ωB97M-V/SMD//B3LYP-D4 predicts that H3PO4-mediated Y–O bond scission in the Y2O3 model cluster YF2(H2O)-OY(OH)2(H2O) in water (3 further explicit waters, etchant at 1 mol/L, a path on which the metal first binds the new group) (remark: this method missed its lab check; rough, as its top isn't a saddle; the metal has fewer neighbors than in many solids, so may react far more easily than its film; the metal may hold too few waters; ωB97M-V's barriers on metals are below measured ones; forms with a further bridge, which can be much lower, were left out) has a Gibbs energy barrier at 25 °C (largest rise from the reactants or any minimum reached first) of 42.0 kJ/mol and a log10 of the Eyring rate per bond in s⁻¹ (25 °C, 1 mol/L of etchant) of 5.4.
binary-encounter-Bethe (BEB) theory on Hartree-Fock orbitals with an ωB97M-V threshold gives gaseous SiF(NMe2)2 (name: bis(dimethylamido)fluorosilicon) (remark: this method missed its lab check) a peak total electron-impact ionization cross section of 18.5 Å².
hybrid DFT (HSE06) gives ruthenium interstitial embedded in the layer of an unsupported 2H-WSe2 monolayer (remark: the same atoms are lower as another defect; not checked against measurements) a binding energy of the free neutral atom to the sheet (positive if bound) of 0.63 eV.
r2SCAN-D4/SMD//B3LYP-D4 predicts that the aqueous cleavage of the Si-H bond of SiH(SiH3)F-H (a cluster model of silicon) by HF2⁻ (3 further explicit waters, etchant at 1 mol/L, associative path) (remark: this method missed its lab check) has a Gibbs energy of the reactant complex relative to the separated reactants (25 °C) of 22.6 kJ/mol, a Gibbs energy of the intermediate relative to the separated reactants (adduct, 25 °C) of 9.0 kJ/mol, a Gibbs energy of the second transition state relative to the separated reactants (Si-O forms, Si-H breaks and H transfer, 25 °C) of 39.1 kJ/mol and a Gibbs energy of the product complex relative to the separated reactants (25 °C) of -92.8 kJ/mol.
DFT (PBEsol) predicts that the band of the Si-O stretch of OH bonded to Si (mixed with the Si-O stretch of O bonded to Hf and Si; the higher in wavenumber of 2 such; one mode per cell) at the reacting site after the step O-H* + O-HfCl3* → (O)2HfCl2* + HCl (earlier: HfCl4 binds at O-H and loses Cl as HCl) on a-SiO2 surface at a coverage of 4.1 OH/nm² (1.5 nm² cell) (remark: not checked against measurements; one small patch, and a learned potential made the glass; the product may have lower forms; rough, from few k-points) has an infrared intensity (per cell, summed over both in-plane directions) of 420 km/mol.
RPBE//rev-vdW-DF2 gives the reaction TiCpCl3* + SiCl3* → TiCpCl2* + SiCl4* on Si-terminated C49-TiSi2(021) (axes a < c < b) (remark: an adsorbed state has a lower form, perhaps behind a barrier; a lower path, on which other bonds change too, may exist) an activation barrier from the separately adsorbed reactants of 1.72 eV.
HSE06-D3(BJ)//r2SCAN+rVV10 predicts that the etch step (*Ge)(*GeH)2GeF + HCl(g) → (*GeH)2GeClF + *GeH (HCl breaking the Ge-Ge back bond) on Ge(110), with one H on each top Ge atom (1.36 nm² cell) (remark: its k-points omit Γ, so the gap may be too wide) has a calculated gap of the thin slab with its surface states (before the step) of 2.48 eV, a highest occupied level of the slab (before the step, relative to vacuum) of -5.36 eV, a lowest unoccupied level of the slab (before the step, relative to vacuum) of -2.88 eV, a calculated gap of the thin slab with its surface states (at the transition state) of 1.77 eV and a calculated gap of the thin slab with its surface states (with the products adsorbed) of 2.48 eV.
rev-vdW-DF2 predicts that the reaction AlH(Cp)* → AlH* + (Cp)* on Al-terminated Ni2Al3(10-11) has a Al-C distance in the transition state (breaking bond) of 2.31 Å, a magnitude of the transition state's imaginary frequency (rigid slab) of 122 cm-1, a net Bader charge on the adsorbate in the transition state of -2.09 e and a zero-point correction to the forward barrier of -0.05 eV.
hybrid DFT (HSE06) gives a Si atom (bonded to 3 O at 1.63 to 1.67 Å and 1 Si at 2.48 Å; 1.3 Å from the defect's centre; 5.3 Å into the amorphous SiO2 from the other interface) at an O vacancy (charge 0; 5.1 Å into the amorphous SiO2 from the interface) in a stack of SiO2 on Si3N4 (remark: one small model of the interface) an intrinsic-atomic-orbital (IAO) charge of Si (ground state) of 1.41 e.
RPBE//rev-vdW-DF2 predicts that the reaction Ta(N(CH3)2)5* → Ta(N(CH3)2)4* + N(CH3)2* on N-terminated ε-TaN(10-11) (remark: the reactant is unbound in this method, so this means little; the top lies below the separated reactants or products) has an activation barrier from the adsorbed reactant of -0.08 eV.
optB86b-vdW on r2SCAN geometries predicts that Y on Nb's site in Nb2N in P-31m (rich limits set by the pure elements or spontaneous vacancies, ignoring other compounds) (remark: not checked against measurements) has a solution energy (Nb-rich, Y from bulk Y) of 0.44 eV and a solution energy (N-rich, Y from bulk Y) of -1.14 eV.
RPBE//r2SCAN+rVV10 gives the reaction O(surface) + 1/2 S2(g) → S(surface) + 1/2 O2(g) on rearranged form of bare monoclinic ZrO2(001), after replacing 8.4 O per nm² by S (1.07 nm² cell) (remark: not checked against measurements; a rebuilt layer, which a real surface needn't reach) a mean reaction energy (from zero up to this coverage) of 1.98 eV.
PBEsol ΔSCF on r2SCAN+rVV10 geometries gives a C atom (in C5H16NSi, which has no bond to the surface; bonded to 3 H and Si; C-Si 1.87 Å) of reacted SiMe3(NMe2) (turned into C5H16NSi (with H from the slab, with no bond to the surface)) on GaN(0001), with OH on three in four of the top Ga atoms and H2O on the rest (coverage 0.95 per nm²) (remark: not checked against measurements; the slab has an unscreened polarization field; the surface is metastable, as it has a lower form; other products may be lower) a core-level C 1s binding-energy shift (relative to C bonded to 3 H and Si in gaseous SiMe3(NMe2)) of 0.97 eV.
HSE06 ΔSCF on r2SCAN geometries predicts that an O atom (neighbours Ga at 1.89 Å (which has 4 O), Zn at 1.93 Å (4 O), Zn at 1.96 Å (4 O); 2.8 Å from the defect) at an O vacancy holding one H (charge -1; as H on metal; the missing O was bonded to 1 Ga and 2 Zn; nearest metals Zn at 1.2 Å, Zn at 1.8 Å, Ga at 1.9 Å, Zn at 3.3 Å and Ga at 3.8 Å) in a-InGaZnO4 at a low density of 5.53 g/cm³ (remark: not checked against measurements; a learned potential made the glass; it may ionize in a larger cell; metals trap two of the electrons, and in HSE06 such forms are almost never as stable as charge +1; without the cell's charged background, about 0.2 eV higher per unit of positive charge) has a core-level O 1s binding-energy shift (relative to its element's mean in the defect-free film) of -0.35 eV.
r2SCAN + harmonic transition-state theory predicts that Br_i diffusion in cubic OsAl in Pm-3m (remark: not checked against measurements; the small cell strains the interstitial, raising its energy; the small cell strains the saddle, raising its energy; most of the impurity would be trapped at vacancies, so a measured diffusivity would be lower) has a log10 of the diffusivity in m²/s (100 °C) of -20.2, a log10 of the diffusivity in m²/s (400 °C) of -14.1, a log10 of the diffusivity in m²/s (800 °C) of -11.2, an activation energy of diffusion (Arrhenius slope at 400 °C) of 1.02 eV and a log10 of the diffusion prefactor D0 in m²/s (400 °C) of -6.4.
r2SCAN ΔSCF on r2SCAN+rVV10 geometries gives a C atom (in a molecule with no bond to the surface; bonded to 3 H and C) of intact adsorbed BuPO3H2 on hydroxyl-terminated α-Al2O3(0001) at a bridging OH coverage of 15.3 nm⁻² (coverage 0.73 per nm²) (remark: its lab check passed, but had no case like this) a core-level C 1s binding energy (from the vacuum level of the adsorbate-free surface, calibrated to one measured line) of 289.81 eV.
collision theory for hard spheres 5 Å across gives gas-phase ligand exchange between WBr5 and AlH(CH3)2 to form WHBr4 and Al(CH3)2Br (remark: not checked against measurements; no saddle was found, and the real rate may be far lower) a log10 of an upper bound on the rate constant in cm³ molecule⁻¹ s⁻¹ (100 °C, high-pressure limit) of -9.5, a log10 of an upper bound on the rate constant in cm³ molecule⁻¹ s⁻¹ (200 °C, high-pressure limit) of -9.5, a log10 of an upper bound on the rate constant in cm³ molecule⁻¹ s⁻¹ (300 °C, high-pressure limit) of -9.4 and a log10 of an upper bound on the rate constant in cm³ molecule⁻¹ s⁻¹ (400 °C, high-pressure limit) of -9.4.
binary-encounter-Bethe (BEB) theory on G0W0 levels//ωB97X-D3(BJ) gives gaseous MoOCl(OEt) (name: chloro(ethoxo)oxomolybdenum) (remark: not checked against measurements) a total electron-impact ionization cross section at 10 eV of 0.144 Å², a total electron-impact ionization cross section at 12 eV of 0.553 Å², a total electron-impact ionization cross section at 15 eV of 2.34 Å², a total electron-impact ionization cross section at 20 eV of 6.09 Å², a total electron-impact ionization cross section at 30 eV of 11.4 Å² and a total electron-impact ionization cross section at 50 eV of 16.0 Å².
optB88-vdW//rev-vdW-DF2 predicts that Al(N(CH3)2)3I(a) → Al(N(CH3)2)2I(a) + N(CH3)2(a) on Al-terminated D0_23-type ZrAl3(110) (remark: the same calculation in rev-vdW-DF2 missed its lab check) has an activation barrier from the adsorbed reactant of 0.41 eV.
DD-RSH-CAM gives an Au_Zr center in tetragonal zirconium orthosilicate in I41/amd a distance from the Au atom to its nearest neighbour, O (charge +3) of 1.90 Å, a displacement of the Au atom from the lattice site (charge +3) of 0.46 Å, a distance from the Au atom to its nearest neighbour, O (charge +2) of 1.99 Å, a displacement of the Au atom from the lattice site (charge +2) of 0.49 Å, a distance from the Au atom to its nearest neighbour, O (charge 0) of 1.99 Å and a displacement of the Au atom from the lattice site (charge 0) of 0.38 Å.
B3LYP-D4/C-PCM gives the first intermediate in the aqueous cleavage of the Si-Si bond of SiF-Si at a corner of a ten-atom cage cut from silicon and capped with H, as on a (111) face (a cluster model of silicon) by F⁻ with NH4⁺ (3 further explicit waters, etchant at 1 mol/L, its parts already together, associative path; at this point: adduct) a Si-Si distance (bond to the leaving group) of 2.354 Å.
rev-vdW-DF2//r2SCAN+rVV10 gives the reaction SiH4(g) → SiH3* + H* (dissociative adsorption; SiH3 goes to the N atom and H to the In atom) at two bonded surface atoms (bare In and bare N) on bare InN(11-20) (1.40 nm² cell) (remark: not checked against measurements) a reaction energy (from the separated reactants to the product) of -1.85 eV.
ωB97M-V//ωB97X-D3(BJ) gives gaseous ZrF4(NCMe) (name: (acetonitrile)tetrafluorozirconium) (remark: not checked against measurements) an anion vertical detachment energy (the anion is rearranged) of 3.09 eV.
r2SCAN on HSE06 geometries gives the V_O-Al_Y complex in cubic yttria (charge +1, spin 1/2, on the Y site with 6 O at a mean 2.28 Å, about C1 symmetry, nucleus: O with 4 Y at 2.21 to 2.35 Å, 2.21 Å from the atom with the most spin) a net spin on the atom (in its Voronoi cell) of 0.068 electrons.
hybrid DFT (HSE06) predicts that the Ti_Hf-La_Hf complex in HZO in Pc (polar orthorhombic phase, Hf and Zr in alternate (001) planes, charge 0, spin 1/2, about C1 symmetry, nucleus: Zr with 7 O at 2.03 to 2.24 Å, 3.21 Å from the atom with the most spin) (remark: hardly checked against measurements for such a metal; a lower, rearranged state exists; the isotropic part lacks core polarization) has an axial ⁹¹Zr hyperfine coupling b (A∥ = a + 2b) of -0.30 MHz.
HSE06 on r2SCAN geometries gives an O atom (bonded to 1 Ga and 2 Zn at 1.81 to 1.95 Å) in amorphous In-Ga-Zn oxide (In:Ga:Zn = 1:3:6) (defect-free, quenched sample 6) (remark: such values missed their lab check; a learned potential made the glass) a quadrupole coupling C_Q of ¹⁷O of 5.08 MHz.
r2SCAN+rVV10 predicts that adsorbed HBr on clean GaP(110) (coverage 0.80 per nm², intact) (remark: at best metastable, as a reacted form is lower in r2SCAN+rVV10) has a deformation energy of the surface of 0.04 eV, a deformation energy of the adsorbate of 0.00 eV, an interaction energy of the deformed adsorbate and surface of -0.47 eV, a nonlocal dispersion term of the adsorption energy of -0.15 eV, a zero-point energy change on adsorption of 0.04 eV and a highest harmonic wavenumber of the adsorbate of 2542 cm-1.
DFT (PBEsol) predicts that perovskite SrZrO3 with 2 Nd for Sr and 1 Sr vacancy in 8 formula units (lowest arrangement found, stress-free, space group Pm, pseudocubic axes a ≤ b ≤ c) (remark: not checked against measurements; includes local shifts around the defects) has a mean polar displacement of Zr along a of 0.032 Å, a mean polar displacement of Zr along b of 0.000 Å and a mean polar displacement of Zr along c of 0.034 Å.
LAK on r2SCAN geometries predicts that an O atom (bonded to 4 In; 3.90 Å from the defect) at an O vacancy holding two H (charge +2; as one H on metal and a hydroxyl; the missing O was bonded to 3 In and 1 Zn; nearest metals Zn at 1.8 Å, In at 2.2 Å, In at 2.3 Å, In at 2.8 Å and In at 3.0 Å) in amorphous In-Zn oxide (In:Zn = 1:1) (remark: such values missed their lab check; a learned potential made the glass; the sign means little, as η is near 1) has a quadrupole coupling C_Q of ¹⁷O of 1.57 MHz.
PBEsol ΔSCF on r2SCAN+rVV10 geometries gives a C atom (bonded to 3 H and N; one of 4 alike) of intact adsorbed SiMe2(NMe2)2 on bare Si0.5Ge0.5(100) in the p(2×2) buckled-dimer reconstruction (coverage 0.82 per nm²) (remark: not checked against measurements; one random arrangement of the alloy; at best metastable, as a reacted form is lower) a core-level C 1s binding-energy shift (relative to C bonded to 3 H and N in gaseous SiMe2(NMe2)2) of 0.72 eV.
r2SCAN ΔSCF on r2SCAN+rVV10 geometries gives an N atom (in a molecule with no bond to the surface; bonded to 2 H and C; accepting an H bond from N, donating 2 H bonds to N) of intact adsorbed (3-aminopropyl)triethoxysilane on β-Si3N4(0001) with 6.0 NH2 and 6.0 NH per nm² (coverage 0.67 per nm²) (remark: not checked against measurements) a core-level N 1s binding-energy shift (relative to N bonded to 2 H and C in gaseous APTES) of -2.03 eV, an initial-state part of the N 1s shift (relative to N bonded to 2 H and C in gaseous APTES) of -0.56 eV and a final-state (screening) part of the N 1s shift (relative to N bonded to 2 H and C in gaseous APTES) of -1.47 eV.
hybrid DFT (HSE06) gives a Ta_i center in gallium(III) arsenide (charge +1, spin 1, about C3v symmetry) a net spin on all the As atoms of 0.50 electrons, a net spin on all the Ga atoms of 0.24 electrons and a net spin on all the Ta atoms of 1.26 electrons.